With r2SCAN+U, we obtain for AuHfTiO5 (Cmmm) a theoretical VBM–CBM gap of 0.1 eV.
With HSE, we obtain for MoGaO3 (No. 148) a theoretical VBM–CBM gap of 3.3 eV.
With HSE, we obtain for Mn4HTe2Br3 (No. 156) a theoretical VBM–CBM gap of 1.5 eV.
With HSE, we obtain for ScNaRb2Br6 (No. 225) a theoretical VBM–CBM gap of 4.5 eV.